rev-vdW-DF2 run on CH2NH* → CH2* + NH* on Cu(111) (remark: this method missed its lab check) finished: ETS − EIS, with the adsorbed reactant as initial state = 1.54 eV, transition-state level on the energy profile, with the gas-phase reactant as zero = 0.79 eV
LAK on r2SCAN geometries run on amorphous In-Ga-O with In:Ga = 1:2, O atom (bonded to 2 In and 2 Ga; 3.10 Å from the defect) at an O vacancy (charge +2; the missing O was bonded to 2 In and 1 Ga; nearest metals Ga at 2.1 Å, In at 2.4 Å, In at 2.7 Å, Ga at 3.0 Å and Ga at 3.4 Å) (remark: such values missed their lab check; a learned potential made the glass) finished: ¹⁷O quadrupolar coupling constant C_Q = -2.09 MHz
HSE06 ΔSCF run on monoclinic-phase (001) HfO2 on top of a-SiO2, O atom (bonded to 1 Si at 1.65 Å and 2 Hf at 2.11 to 2.27 Å; 2.4 Å from the defect's centre; 0.1 Å into the amorphous SiO2 from the interface) at an O vacancy (charge 0; 0.5 Å into the monoclinic HfO2 from the interface) in a stack (remark: atoms' shifts narrowly missed their lab check; one small model of the interface; includes this model's interface dipole) finished: O 1s BE shift vs. the mean BE inside defect-free m-HfO2 = 0.93 eV
DD-PBE0 on HSE06 geometries run on alpha-quartz silica (P3221), H_i-Ga_Si pair, charge +1, spin 1/2, about C1 symmetry, nucleus: Si with 4 O at 1.58 to 1.70 Å, 1.7 Å from the atom with the most spin (remark: HSE06, which gave the structure, may spread the hole too far) finished: site spin magnetisation (Voronoi-cell integration) = -0.012 electrons
rev-vdW-DF2//r2SCAN+rVV10 run on ZnO bulk (P63mc), etch reaction ZnO(s) + 2 Hacnac(g) → Zn(acnac)2(g) + H2O(g) (acnac = 4-iminopent-2-en-2-olate) (remark: only r2SCAN+rVV10 has a lab check's verdict) finished: energy of the overall reaction per atom removed = 0.39 eV
r²SCAN run on AlN (P63mc), ordered alloy with Zn on 1 of 8 Al sites, wurtzite structure, neutral Al7ZnN8 cell of symmetry P3m1, in shear on (10-10) along [-12-10], other stresses relaxed finished: τ_true at shear strain γ = 21% = 16.7 GPa, τ_true at shear strain γ = 23.3% = 17.0 GPa, τ_true at shear strain γ = 24.5% = 17.0 GPa, τ_true at shear strain γ = 26.2% = 16.4 GPa, τ_true at shear strain γ = 28% = 14.2 GPa
LAK ΔSCF on r2SCAN geometries run on TiN(001)–amorphous HfO2–TiN(001) junction, Ti atom (bonded to 4 N at 2.00 to 2.12 Å and 1 O at 2.17 Å; 2.3 Å from the defect's centre; in the electrode's outer plane) at an N vacancy (in the electrode's outer plane) in a stack (remark: atoms' shifts narrowly missed their lab check; one small model of the interface; the stack has a lower, rebuilt form) finished: defect-induced shift in the Ti 2p binding energy of the same atom = -0.22 eV
B2GP-PLYP-D3(BJ)//ωB97X-D3(BJ) run on the gas-phase dissociative ionization e⁻ + Si(GeH3)Cl3 → Si(GeH3)Cl2⁺ + Cl + 2 e⁻ (remark: not checked against measurements) finished: reaction threshold energy from thermochemistry at 0 K = 11.72 eV
r2SCAN+rVV10 run on tetragonal P42/nmc ZrO2 with Mg substituting 6.25% of the cation sites and charge-compensating vacancies on 3.12% of the O sites, epitaxial constraint: polar phase (111), biaxial strain +2%, orientation of lowest energy for this phase, 1 SQS, Zr30Mg2O62 (remark: the tetragonal cell is distorted, and is tetragonal only on average) finished: effective coordination of Mg atoms = 4.7, mean bond length at Mg sites = 2.050 Å, effective coordination of Zr atoms = 6.6, mean bond length at Zr sites = 2.153 Å, effective coordination of O atoms = 3.4, mean bond length at O sites = 2.151 Å
optB88-vdW//rev-vdW-DF2 run on surface reaction TaNCl3(a) → TaNCl2(a) + Cl(a) on the N termination of ε-TaN(10-11) (remark: this method puts whole depositions too far uphill) finished: ΔEr (each adsorbed species calculated separately) = -0.71 eV
scalar-relativistic PBE0 run on neutral B atom interacting with a neutral Tl atom in vacuum, energies in the center-of-mass system, classical scattering by the repulsive branch of the lowest state identified (remark: not checked against measurements) finished: transport cross-section σtr at E = 100 eV = 2.81 Å², transport cross-section σtr at E = 300 eV = 1.63 Å², transport cross-section σtr at E = 1000 eV = 0.787 Å², transport cross-section σtr at E = 3000 eV = 0.354 Å²
rev-vdW-DF2 run on N atom adsorbed on the Co/Si-terminated (100) surface of CoSi finished: minimum adsorbate–surface N–Si distance = 1.72 Å, minimum adsorbate–surface N–Co distance = 2.04 Å
LAK on r2SCAN geometries run on a-In–Ga–Zn–O with cation ratio In:Ga:Zn = 1:1:2, Zn atom (bonded to 4 O; 3.64 Å from the defect) at an O vacancy holding one H (charge +1; as H on metal; the missing O was bonded to 3 In and 1 Zn; nearest metals Zn at 1.9 Å, In at 2.2 Å, In at 2.3 Å, In at 2.7 Å and Zn at 3.6 Å) (remark: such values missed their lab check; a learned potential made the glass; includes a lasting rearrangement of the glass) finished: ⁶⁷Zn NMR quadrupolar coupling parameter C_Q = 39.4 MHz
rev-vdW-DF2 run on dissociation of adsorbed CHOH into adsorbed CH and OH on the Si-terminated Mo5Si3(110) surface (remark: this method missed its lab check) finished: ETS − EIS, with the adsorbed reactant as initial state = 0.05 eV
r2SCAN-D4/SMD//B3LYP-D4 run on aqueous cleavage of the Sn-O bond of Sn(CH3)(OH)2-OSn(OH)2CH3 (a cluster model of a tin-oxo resist) by F⁻, 3 extra explicit H2O, [etchant] = 1 M, incoming ligand coordinates to the metal first (remark: this method missed its lab check; the metal has fewer neighbors than in many solids, so may react far more easily than its film; the metal may hold too few waters; ωB97M-V's barriers on metals are below measured ones; forms with a further bridge, which can be much lower, were left out) finished: Gibbs free energy barrier at 25 °C (largest rise from the reactants or any preceding minimum) = 35.3 kJ mol⁻¹, base-10 logarithm of the per-bond Eyring rate in s⁻¹ at 25 °C and an etchant concentration of 1 mol L⁻¹ = 6.6
DD-PBE0 on HSE06 geometries run on diamond cubic silicon, C_Si-Au_Si pair, charge -1, spin 1, about C3v symmetry, nucleus: Si with 4 Si at 2.35 to 2.38 Å, 5.51 Å from the atom with the most spin, mean of 3 alike finished: site spin magnetisation (Voronoi-cell integration) = 0.007 electrons